With r2SCAN, we obtain for the magnesium palladium antimonide MgPd₆Sb₂ [No. 189] a states at the Fermi level of 0.35 per eV per atom.
With r2SCAN, we obtain for the cerium manganese silicide CeMnSi₂ [No. 63] a colour CIELAB (L*) of 76, a colour CIELAB (a*) of 0.00, a colour CIELAB (b*) of 1 and a colour CIELAB (C*) of 1.